r²SCAN run on TiMoZnAl intermetallic (Pmmm) finished: total EPC strength λ = 0.382, electron mean free path at 300 K = 7.904 nm
HSE06 run on ReNb2S2Se4 (P3m1) finished: calculated electronic band gap = 0.00 eV